Simulation summary

Mg4Au3As (space group R-3m) was studied in r²SCAN, where its V$_{zz}$(As) equals -2.02 ×10²¹ V/m², its As quadrupolar asymmetry parameter η$_{Q}$ equals 0.00, its As NQCC (absolute value) equals 15.2 MHz and its highest As NQR frequency equals 7.61 MHz. Within r²SCAN, tetragonal Mn$_{2}$Hg$_{5}$ (space group P4/mbm, No. 127) is found to have a ρ × λ (worst axis) of 25.8 ×10⁻¹⁶ Ω m². Within r2SCAN shifted to the HSE06 gap + SOC, Cs2NaLuBi2 (space group Ibam) is found to have a long-wavelength refractive index of 2.67, a high-frequency relative permittivity of 7.12, a real refractive index (589 nm) of 3.60, an optical birefringence (λ → ∞) of 0.175, a Δn(589 nm) of 0.486 and a lowest photon energy with direct absorption coefficient α$_{dir}$ ≥ 1 μm⁻¹ of 1.68 eV. Within r²SCAN, Ca4RuO6 (space group R-3c) is found to have an average partial charge on calcium by Bader partitioning of 1.56 e, an average partial charge on ruthenium by Bader partitioning of 1.71 e and an average partial charge on oxygen by Bader partitioning of -1.32 e.